At the HSE06 level, Nb3Mo3AlSn (R3) shows a heat of formation of -0.24 eV per atom. At the LDA level, Lu3C (Immm) shows a heat of formation of -0.20 eV per atom.